Crystal	Symmetry	Method	Result
Al<sub>2</sub>Pt<sub>2</sub>La(201) surface	#129	PBEsol	surface energy γ 1.4 J/m2
GaCdCuS<sub>3</sub>	#81	HSE06	calculated minimum direct energy gap 1.87 eV; calculated band gap with SOC 1.86 eV
MgZr63	Im-3m	PBEsol	ΔE<sub>f</sub> 0.1 eV atom⁻¹
Mo<sub>15</sub>WY<sub>16</sub>O<sub>48</sub>	#2	r2SCAN+U	ΔE<sub>f</sub> -3.0 eV atom⁻¹